DFT results

formula & case & functional & remark & result \\
\hline
OH-terminated β-Ga2O3(010) with 5.8 terminal OH/nm² plus 5.8 bridging OH/nm² & reaction O-GaMe2* + O → O-GaOMe* + Me (ligand's substitution by a radical; following O-H* + GaMe3 → O-GaMe2* + CH4; the grafted Ga is bonded to one O and one OH of the surface), A = 1.37 nm² per surface cell & RPBE//r2SCAN+rVV10 & not checked against measurements & adsorption energy before reaction (negative if bound) -0.30 eV; reaction energy (from the separated reactants to the separated products) -1.80 eV; reaction energy (from the separated reactants to the adsorbed products, before desorption) -1.82 eV; desorption energy of the gaseous product 0.02 eV \\
amorphous oxide of In and Ga in the atomic ratio 1:2 & In atom (bonded to 6 O at 2.06 to 2.36 Å), undefected host, quenched structure no. 3 & LAK on r2SCAN geometries & such values missed their lab check, which had only other elements; a learned potential made the glass & quadrupole coupling C_Q of ¹¹⁵In -287 MHz \\